Simulation summary

At the HSE12 level, Hf₅S₂Se₆Te₂ in P3m1 (remark: doubtful: the average over energy may be far from the value at the Fermi level itself, and can even change the other way) shows an average DOS within approximately ±0.4 eV of the Fermi level of 0.100 states/eV per atom.
According to r2SCAN, Sc₅Sb₄Te in I4/mmm has an average DOS within approximately ±0.4 eV of the Fermi level of 0.301 states/eV per atom.
At the LDA level, Rh₄Co₆NiRu in P1̄ shows an average DOS within approximately ±0.4 eV of the Fermi level of 1.506 states/eV per atom, a spin polarization near the Fermi level of -9.46 % and a largest local magnetic moment (spin contribution) of 1.526 Bohr magnetons.
According to HSE06, Ti4BTe2 in I4/m has an average DOS within approximately ±0.4 eV of the Fermi level of 0.626 states/eV per atom.
At the PBEsol level, Cd substituting for Au in CaPdAuAg in I-4m2 (1 in 8) shows an average DOS within approximately ±0.4 eV of the Fermi level of 0.283 states/eV per atom.
According to r2SCAN+SOC, WTi₅C₄Si₂ in P3m1 has an average DOS within approximately ±0.4 eV of the Fermi level of 0.295 states/eV per atom.
According to PBEsol, ZrIr2Pt in P4/mmm has an average DOS within approximately ±0.4 eV of the Fermi level of 0.534 states/eV per atom.
At the HSE06 level, a neutral Sr vacancy (VSr) in SrInSn₄ in Immm (24-atom cell) shows an average DOS within approximately ±0.4 eV of the Fermi level of 0.393 states/eV per atom.
According to PBEsol, Cr4AgZnTe8 in F-43m has an average DOS within approximately ±0.4 eV of the Fermi level of 0.291 states/eV per atom, a spin polarization near the Fermi level of 44.53 % and a largest local magnetic moment (spin contribution) of 2.989 Bohr magnetons.
According to SG4, a W dopant on a Sc site (WSc) in ScHCl in R3̄m (1 in 8) has an average DOS within approximately ±0.4 eV of the Fermi level of 0.368 states/eV per atom.
At the PBEsol level, a C dopant on a N site (CN) (next to 3 Hf and 3 Nb) in HfNbN₂ in P6̄m2 (1 in 24) shows an average DOS within approximately ±0.4 eV of the Fermi level of 0.295 states/eV per atom.
According to HSE06, a neutral Ta vacancy (site 2 of 2) in VTaNbC3 in P3m1 (48-atom cell) has an average DOS within approximately ±0.4 eV of the Fermi level of 0.276 states/eV per atom.
At the PBEsol level, a Li dopant on a Pd site (LiPd) (site 1 of 2) in Fe₅PtPd₄ in P4/mmm (12.5% Li) shows an average DOS within approximately ±0.4 eV of the Fermi level of 0.762 states/eV per atom, a spin polarization near the Fermi level of -53.85 %, a total spin magnetic moment of the cell of 31.57 Bohr magnetons and a largest local magnetic moment (spin contribution) of 2.931 Bohr magnetons.
According to HSE06, a Cl dopant on a S site (ClS) in AuCu₂GaS₄ in I4̄2m (1 in 16) has an average DOS within approximately ±0.4 eV of the Fermi level of 0.418 states/eV per atom.
At the r2SCAN level, C40 NbSi₂ in P6₂22 shows an average DOS within approximately ±0.4 eV of the Fermi level of 0.304 states/eV per atom.
At the v2-sregTM level, Zr3TiPd12 in P-3m1 shows an average DOS within approximately ±0.4 eV of the Fermi level of 0.275 states/eV per atom.
At the r2SCAN level, Sr₂Al₃Sn in R3̄m shows an average DOS within approximately ±0.4 eV of the Fermi level of 0.385 states/eV per atom.
According to optB88-vdW, a neutral O vacancy (VO) (next to 2 Ta) in K₃ScTa₂O₉ in P3̄m1 (30-atom cell) has an average DOS within approximately ±0.4 eV of the Fermi level of 0.359 states/eV per atom.
According to PBEsol, Cu3Si in C2/m has an average DOS within approximately ±0.4 eV of the Fermi level of 0.306 states/eV per atom.
According to r2SCAN, a Hg dopant on a Zn site (HgZn) in Mg₅Zn in R32 (1 in 8) (remark: doubtful) has an average DOS within approximately ±0.4 eV of the Fermi level of 0.301 states/eV per atom.
According to PBEsol, Cu substituting for Ti in beta-Ti3Au in Pm-3n (1 in 24) has an average DOS within approximately ±0.4 eV of the Fermi level of 1.069 states/eV per atom.
According to HSEsol, a neutral Ru vacancy (next to 6 Al, 6 Ru and 2 Ta) in TaRu5Al4 in P-1 (30-atom cell) has an average DOS within approximately ±0.4 eV of the Fermi level of 0.325 states/eV per atom.
According to r2SCAN-L, Mg₃HfZr₁₂ in P4/mmm has an average DOS within approximately ±0.4 eV of the Fermi level of 1.129 states/eV per atom.
At the SCAN level, a neutral Se vacancy (VSe) (5-fold site) in Sc₆ZrSe₈ in I4/mmm (30-atom cell) shows an average DOS within approximately ±0.4 eV of the Fermi level of 0.504 states/eV per atom.